SevenNet-l3i5 (machine-learned potential) run on Al4CuIr3 (space group I4/mmm), I4/mmm ordering, 42% unlike pairs finished: enthalpy of formation = -0.79 eV atom⁻¹
PET-OMAD-S (machine-learned potential) run on AgGe2P3 (space group Imm2) finished: volume = 20.6 Å3/atom